Calculated properties

Task: estimate the r2SCAN result for SrB2S4 [I4/m, no. 87].
Answer: nearest neighbours (B–S) 1.93 Å and nearest neighbours (Sr–S) 3.02 Å

Task: estimate the r2SCAN result for potassium lanthanum tetraphosphate (KLaP4O12) [P2_1, no. 4].
Answer: nearest neighbours (P–O) 1.49 Å, nearest neighbours (La–O) 2.43 Å and nearest neighbours (K–O) 2.81 Å

Task: estimate the r2SCAN result for Zr5RuSb2 [I4/mcm].
Answer: nearest neighbours (Zr–Ru) 2.80 Å, nearest neighbours (Zr–Zr) 2.82 Å and nearest neighbours (Zr–Sb) 2.92 Å

Task: estimate the r2SCAN result for Mg3ZrIr4 [Im-3m, no. 229].
Answer: nearest neighbours (Mg–Ir) 2.72 Å and nearest neighbours (Zr–Ir) 2.72 Å

Task: estimate the r2SCAN result for Sr2PdZn7 [P-4m2, no. 115].
Answer: nearest neighbours (Pd–Zn) 2.55 Å, nearest neighbours (Zn–Zn) 2.55 Å and nearest neighbours (Sr–Zn) 3.33 Å

Task: estimate the r2SCAN result for LaPd3B [P4mm, no. 99].
Answer: nearest neighbours (Pd–B) 2.17 Å and nearest neighbours (La–Pd) 2.93 Å

Task: estimate the r2SCAN result for Sc2ZnIn [P4/mmm].
Answer: nearest neighbours (Sc–In) 2.99 Å and nearest neighbours (Sc–Zn) 2.99 Å

Task: estimate the r2SCAN result for Zr6FeAu2 [P-62m, no. 189].
Answer: nearest neighbours (Zr–Fe) 2.54 Å and nearest neighbours (Zr–Au) 2.94 Å

Task: estimate the r²SCAN+rVV10 result for C12H10Cl2N2Zn [P-1, no. 2].
Answer: nearest neighbours (H–C) 1.08 Å, nearest neighbours (N–C) 1.34 Å, nearest neighbours (C–C) 1.35 Å, nearest neighbours (N–Zn) 2.04 Å and nearest neighbours (Zn–Cl) 2.23 Å

Task: estimate the r2SCAN result for LaPdIn6 [P4/mmm, no. 123].
Answer: nearest neighbours (In–In) 2.69 Å, nearest neighbours (Pd–In) 2.79 Å and nearest neighbours (La–In) 3.59 Å

Q: What does r²SCAN+rVV10 give for TiW2Te2Se4 [P3m1, no. 156]?
A: The nearest neighbours (W–Se) is 2.55 Å and the nearest neighbours (Ti–Te) is 2.72 Å.

Task: estimate the r²SCAN+rVV10 result for BaAcAgS3 [Cmcm].
Answer: nearest neighbours (Ag–S) 2.54 Å, nearest neighbours (Ac–S) 2.98 Å and nearest neighbours (Ba–S) 3.15 Å